| Compound | Symmetry | System | Theory | Result |
|---|---|---|---|---|
| PbIn₃Ni₄TiZr₃Li₃ | Cm | temperature: 300 | r2SCAN | c-axis lattice thermal conductivity at 300 K from the Boltzmann transport equation with r2SCAN 4.58 W m⁻¹ K⁻¹ |
| Ga₆Sr₅O₁₄ | P2₁/c | - | r2SCAN | bulk elastic modulus 97 GPa |